Compound	Symmetry	Case	Method	Remark	Result
KNa2H3Cl6	C2/m	-	hybrid DFT (HSE06)	-	energy of mixing from KHCl2 and NaHCl2 in the R-3m structure 3.859 meV/atom
RhCo4	R-3m	-	DFT (LDA)	-	computed band gap 0.00 eV
Pt3Ni (110) surface	Pmmm	6.6 Å thick film	DFT (r2SCAN)	-	work function 5.39 eV
ScHf2Rh4Zn	R-3m	-	HSE12s	-	density of states within about 0.2 eV of the Fermi level 0.461 states/eV per atom
Nb6WPt	I4/mmm	-	PET-OMAD-S (machine-learned potential)	-	elastic constant C44 52.92 GPa; Poisson's ratio (Hill average) 0.364; longitudinal speed of sound in a polycrystal 4.715 km/s; transverse speed of sound in a polycrystal 2.179 km/s; elastic Debye temperature 284.5 K
MgZn3Se3Te (11-20) surface	P3m1	8.2 Å thick film	hybrid DFT (HSE06)	-	computed band gap 2.84 eV
K2NaLiPbO4	Cm	-	hybrid DFT (HSE06)	-	mean distance from Li to its 4 nearest neighbours 2.055 Å; mean distance from Na to its 4 nearest neighbours 2.236 Å
α-WB (100) surface	I41/amd	4.7 Å thick film	hybrid DFT (HSE06)	doubtful: it includes the strain energy of another functional's geometry	surface energy 3.94 J/m2